Computed values

At the r²SCAN on r²SCAN+rVV10 geometries level, a free-standing (100) film of 3 cation layers cut from polar orthorhombic (Pca21) Hf0.5Zr0.5O2 (polar axis c, Hf and Zr in alternate planes, bare) (remark: not checked against measurements) shows an energy of the crystal that it was cut from relative to the bulk monoclinic (P21/c) phase of 54.6 meV per cation.